First-principles data

crystal  space group  theory  remark  enthalpy of formation [eV atom⁻¹]
Y9ZnGa2  Cmmm  WC  doubtful: it includes the strain energy of another functional's geometry  -0.3
PbGeBr4  C2  SCAN+rVV10  -  -0.9
Zn2Rh3  R-3m  r2SCAN  -  -0.1
L12 AgCu3  Pm-3m  SevenNet-0 (machine-learned potential)  -  0.1
Zn2Si2P3Bi  C2  PET-OMat-S (machine-learned potential)  -  -0.1
V2CoBaAgNaO8  P3m1  PBEsol  -  -2.1
Mn5WZr4  P4/mmm  rev-vdW-DF2  doubtful: it includes the strain energy of another functional's geometry  -0.1
TaYN2O  Ima2  LDA  doubtful: it includes the strain energy of another functional's geometry  -2.3
ZrSc2Zn  P4/mmm  r2SCAN  -  -0.2
BaZrSn2O7  C2  SevenNet-0 (machine-learned potential)  -  -2.3
Bi6Se4S2Te3  C2/m  PET-MAD-S 1.6+D3(BJ) (machine-learned potential)  -  -0.4
ScLuSi2  Amm2  MS-B86bl  doubtful: it includes the strain energy of another functional's geometry  -0.8